DFT results

Calculations on C8H2Cl4O4 [C2/m, No. 12] (at p = 6 GPa) with BEEF-vdW yield a hole effective mass mh* harmonically averaged over directions of 3.354 m₀.

With PBEsol, we obtain for Ge2SnO4 [C2/m, No. 12] a hole effective mass mh* harmonically averaged over directions of 0.853 m₀.

Calculations on Al2Ge2O7 [C2/c] with PBEsol (remark: doubtful) yield a hole effective mass mh* harmonically averaged over directions of 4.426 m₀.

Calculations on rock-salt barium oxide (sheared by +3% between the [001] and [110] axes) with LDA (remark: doubtful) yield a hole effective mass mh* harmonically averaged over directions of 0.920 m₀.

Calculations on MgCd2Cl6 [C2/m, No. 12] with r2SCAN yield a hole effective mass mh* harmonically averaged over directions of 1.675 m₀.

Calculations on Mg3ZnSeS2Te [Fmm2, No. 42] with r2SCAN yield a hole effective mass mh* harmonically averaged over directions of 0.653 m₀ and an E_rel (reference: Pmm2 ordering, 57% unlike pairs) of -10.43 meV/atom.

With HSE06+D3, we obtain for C14H12F4At2N2 [P21/c, No. 14] (remark: doubtful: two programs disagree under rVV10) a hole effective mass mh* harmonically averaged over directions of 4.314 m₀.

With OFR2, we obtain for Sr4MgSe5 [I4/mmm, No. 139] (fixed Sr4MgS5 cell) a hole effective mass mh* harmonically averaged over directions of 0.471 m₀.

With r2SCAN, we obtain for PbBeSSe [Cm, No. 8] a hole effective mass mh* harmonically averaged over directions of 0.611 m₀.

With r2SCAN, we obtain for RbKCdO2 [I4mm, No. 107] (+1.5% (001) biaxial strain) a hole effective mass mh* harmonically averaged over directions of 2.219 m₀, a median of the optical transition energies of 5.923 eV, an E_strained − E_unstrained of 1.125 meV/atom and a ⟨σ∥⟩ (tension positive) of 0.627 GPa.

With rev-vdW-DF2, we obtain for AlGa2N3 [P-3m1, No. 164] a hole effective mass mh* harmonically averaged over directions of 2.180 m₀.

Calculations on P2TeSeS [C2/m, No. 12] with r2SCAN+D3(BJ) yield a hole effective mass mh* harmonically averaged over directions of 0.424 m₀.